Calculated properties

Compound & Symmetry & Case & Theory & Formation energy from the elements [eV atom⁻¹] & observed \\
\hline
CsIrGe & I4/mmm & - & r2SCAN & -0.34 & - \\
Cd$_{3}$Te$_{2}$Cl$_{2}$ & I2$_{1}$3 & - & r²SCAN+rVV10 & -0.83 & - \\
α-neodymium metaborate & - & - & r2SCAN & -2.96 & - \\
titanium oxydibromide & Imm2 & - & r²SCAN+rVV10 & -2.00 & - \\
magnesium orthotellurate & R3 & - & r2SCAN & -2.36 & - \\
RhSiP & Pmn2$_{1}$ & - & r2SCAN & -0.57 & - \\
SrPtF$_{6}$ & R$\bar{3}$ & - & r2SCAN & -2.60 & - \\
NdNiIn & P$\bar{6}$2m & - & r2SCAN & -0.50 & - \\
Li$_{5}$Pb$_{2}$Cl$_{13}$ & P$\bar{1}$ & - & r²SCAN+rVV10 & -1.49 & - \\
RbCu5S3 & Pmma & - & r2SCAN & -0.46 & - \\
CaLaNi$_{4}$ & F$\bar{4}$3m & - & r2SCAN & -0.20 & - \\
Y$_{2}$CuO$_{2}$BrCl$_{2}$ & Pm & without spin polarization & r²SCAN+rVV10 & -2.66 & - \\
Rh$_{3}$PbGe$_{2}$ & P2$_{1}$/c & - & PBEsol & -0.44 & - \\
MgZn$_{5}$N$_{4}$ & Pmmn & - & r2SCAN & -0.15 & - \\
sodium fluoroberyllate & Fddd & - & r2SCAN & -3.25 & - \\
La$_{3}$GaO$_{6}$ & R$\bar{3}$ & - & HSE06 & -3.01 & - \\
CuAlP$_{2}$S$_{6}$ & P$\bar{3}$ & - & HSE06+D3 & -0.55 & - \\
thorium nitride iodide & R$\bar{3}$m & - & r²SCAN+rVV10 & -1.96 & - \\
rock salt scandium mononitride & Fm$\bar{3}$m & - & r2SCAN & -2.18 & formation enthalpy -75 kcal/mol (298 K) \\
LaPtH & Cmcm & - & r²SCAN+rVV10 & -0.93 & - \\
Hf$_{5}$GaGe$_{3}$ & P6$_{3}$/mcm & - & r2SCAN & -0.68 & - \\
LiFeP & P4/nmm & - & r2SCAN & -0.60 & - \\
tungsten(VI) oxide & P2$_{1}$/c & - & r²SCAN+rVV10 & -2.33 & WO3 (monoclinic, P21/c): formation enthalpy -842.7 kJ/mol (298 K) \\
Rb$_{4}$ICl$_{3}$ & Im$\bar{3}$m & - & r²SCAN+rVV10 & -2.09 & - \\
CaRuSi3 & I4mm & no spin & r2SCAN & -0.49 & - \\
Sm2RhSi2 & C2/m & - & r2SCAN & -0.98 & - \\
PtTe & R$\bar{3}$m & - & r²SCAN+rVV10 & -0.37 & - \\
MgNiSn & Pnma & - & r2SCAN & -0.22 & - \\
NbIO$_{6}$ & R$\bar{3}$ & - & r²SCAN+rVV10 & -1.39 & - \\
CuAl$_{6}$ & Cmcm & - & r2SCAN & 0.01 & - \\
Cs$_{3}$Ir$_{2}$Br$_{9}$ & P$\bar{3}$m1 & - & r²SCAN+rVV10 & -1.05 & - \\
Zn2GaAl3O8 & R-3m & - & r2SCAN & -2.67 & - \\